Calculations on a sheet of W3Te2Se4 with Stillinger-Weber (force field) (remark: doubtful: the cell and its end members may not have kept one structure) yield a ΔE_mix vs. isostructural 2D WTe2 and 2D WSe2 of 21.02 meV per atom.
With DFT (PBE), we obtain for a two-dimensional (2D) nanosheet of W4Te5Se3 (remark: doubtful: it includes the strain energy of another functional's geometry) a ΔE_mix vs. isostructural 2D WTe2 and 2D WSe2 of 11.26 meV per atom.